Within r2SCAN, calcium palladium gold silicide (Ca$_2$Pd$_3$AuSi$_4$) (P$\bar{4}$m2) is found to have a lowest plasmon excitation energy of 14.32 eV and a spectral width of the hyperbolic regime of 0.00 eV.